Calculated properties

At the hybrid DFT (HSE06) level, Au9Ti (C2/m, No. 12) shows a computed bandgap energy of 0.00 eV.
According to DFT (LDA), a neutral In vacancy defect (VIn) in AgGeInSe4 (I-4, No. 82) (35-atom cell, from the pure elements) (remark: doubtful: it includes the strain energy of another functional's geometry) has a defect formation energy of 3.45 eV.
At the PET-OMat-S (machine-learned potential) level, a (110) slab of NbO-type NW (12.5 Å film) shows a surface energy per unit area of 2.93 J/m².
At the DFT (r2SCAN) level, a 2D form of ClSV (C2/m, No. 12) (2 layers) shows a valence band maximum below the vacuum level of 5.81 eV.